Simulation summary

We ran HSE06-D3(BJ)//r²SCAN+rVV10 on the reaction O-[C3H9Si]* + HfCp(NMe2)3 → O-Hf(C5H5)(NMe2)2* + [C3H9Si]NMe2 (HfCp(NMe2)3 = (cyclopentadienyl)tris(dimethylamido)hafnium) at a full inhibitor layer of (dimethylamino)trimethylsilane (bound by SiMe3(NMe2) + H* → SiC3H9* + C2H7N; 2.8 per nm²) on a-SiO2 with an OH site density of 4.1 sites/nm² (1.45 nm² supercell) (remark: not checked against measurements; an unconfirmed saddle; one patch of a glass that a learned potential made; the slab has a lower form) and found that its E_TS relative to the separated reactants is 2.10 eV and its activation energy from the adsorbed state is 2.78 eV.
When the reaction [C4H8O3P]H* + RuO4 → [C4H8O3P]ORuO2(OH)* at a full inhibitor layer of butylphosphonic acid (bound by BuPO3H2 → PC4H10O3* + ½ H2; 5.7 per nm²) on clean ruthenium (0001) surface (1.57 nm² supercell) is calculated with optB88-vdW//r²SCAN+rVV10 (remark: not checked against measurements; the reference layer relaxed to a lower form), the E_TS relative to the separated reactants is 0.27 eV and the reaction energy from the separated reactants to the adsorbed products is -1.43 eV.